First-principles data

| Compound | Symmetry | Case | Functional | Result |
|---|---|---|---|---|
| NaZnSb (sodium zinc antimonide) | - | (100) slab, t ≈ 11 Å, outermost Na atoms replaced with Li | GGA-PBEsol | conduction band minimum below the vacuum level 4.07 eV |
| monoclinic ordered NaAl$_{0.5}$Ga$_{0.5}$Si$_2$O$_6$ | No. 5 | - | GGA-PBE | enthalpy of formation -2.58 eV per atom |
| tetragonal ordered In$_{0.5}$Ga$_{0.25}$Al$_{0.25}$N | No. 82 | neutral In-site vacancy (site 1 of 2), biaxially strained by +1.5% in the (001) plane, cell of 32 atoms | GGA-PBEsol | net spin magnetic moment per cell 0.999 μ_B; largest on-site spin moment 0.165 μ_B |
| RuIrSi$_2$ | - | (110) slab, t ≈ 15 Å, outermost Ru atoms replaced with Co | GGA-PBEsol | density of states within about 0.2 eV of the Fermi energy 0.498 states/eV per atom |